Calculated properties

Formula & Space group & Method & Wavenumber of the lowest-lying optical phonon at the Brillouin zone centre (negative if imaginary) [cm^-1] \\
\hline
Sc2Ag4Cu2B & I4/mmm, no. 139 & SevenNet-0 (machine-learned potential) & -33.83 \\
VW3Se7Te & P3m1, no. 156 & r2SCAN+D3(BJ) & 14.97 \\